SevenNet-l3i5 (machine-learned potential) gives CrTa4W (space group P4/mmm) an elastic tensor component C44 of 32.66 GPa, a ν_VRH of 0.419, a polycrystalline P-wave velocity of 4.073 km s⁻¹, a vt (polycrystal) of 1.522 km s⁻¹ and a θD^el of 201.1 K.